DFT results

Task: estimate the DFT-r2SCAN result for a Zn atom (bonded to 2 O; to 3 O without the defect; 1.44 Å from the defect) at an O vacancy (charge 0; the missing O was bonded to 4 Zn; nearest metals Zn at 1.4 Å, Zn at 1.4 Å, Zn at 1.7 Å, Zn at 3.1 Å and Zn at 3.4 Å) in amorphous Ga-Zn oxide (Ga:Zn = 1:2) (remark: not checked against measurements; a learned potential made the glass; with the core hole its sign may differ).
Answer: Zn 1s binding energy shift in the initial-state approximation, relative to the Zn mean in the pristine film 0.83 eV and initial-state zinc 1s core-electron binding energy minus that of the same atom without the defect -0.09 eV

Task: estimate the DFT-r2SCAN result for a Zn atom (bonded to 3 O; to 4 O without the defect; 1.89 Å from the defect) at an O vacancy (charge 0; the missing O was bonded to 1 Ga and 3 Zn; nearest metals Zn at 1.6 Å, Zn at 1.6 Å, Zn at 1.9 Å, Ga at 2.2 Å and Ga at 3.2 Å) in a-Ga-Zn-O (cation ratio Ga:Zn = 1:1) (remark: not checked against measurements; a learned potential made the glass; with the core hole its sign may differ).
Answer: Zn 1s binding energy shift in the initial-state approximation, relative to the Zn mean in the pristine film 0.64 eV and initial-state zinc 1s core-electron binding energy minus that of the same atom without the defect 0.74 eV

Task: estimate the DFT-r2SCAN result for a Zn atom (neighbours O at 1.81, 1.86 and 2.01 Å; nearest metal In at 2.82 Å; 2.73 Å from the defect) at an O vacancy (charge +2; the missing O was bonded to 1 Ga and 2 Zn; nearest metals Zn at 2.0 Å, Ga at 2.4 Å, Zn at 2.7 Å, Zn at 2.8 Å and Ga at 3.3 Å) in amorphous In-Ga-Zn-O (In:Ga:Zn = 2:1:3) (remark: not checked against measurements; a learned potential made the glass; includes a lasting rearrangement of the glass; without the cell's charged background, about 0.2 eV higher per unit of positive charge; with the core hole its sign may differ).
Answer: Zn 1s binding energy shift in the initial-state approximation, relative to the Zn mean in the pristine film 0.73 eV and initial-state zinc 1s core-electron binding energy minus that of the same atom without the defect 1.10 eV